Task: estimate the MACE-MPA-0 (machine-learned potential) result for V2MnRu3 (space group P4/mmm) (remark: not the ground state).
Answer: C44 104.5 GPa, Voigt-Reuss-Hill Poisson ratio ν_VRH 0.333, aggregate compressional wave velocity V_P 5.888 km s⁻¹, v_t (polycrystal) 2.943 km s⁻¹ and Debye temperature (elastic) 409.7 K

Q: What does PBEsol give for tetragonal CoSn4(110) surface (space group I41/acd) (8.7 Å film)?
A: The average nearest-neighbor distance is 2.605 angstrom, the film thickness measured between the outermost atomic centers is 7.543 angstrom and the closest atom–atom distance is 2.493 angstrom.

Task: estimate the PBEsol result for monoclinic NbCuTe2 (space group P21/m).
Answer: E_f -0.3 eV atom⁻¹

Q: What does r2SCAN give for monoclinic ScZrCoSi2 (space group C2/m)?
A: The DOS within ~0.2 eV of E_F is 0.492 states/eV per atom.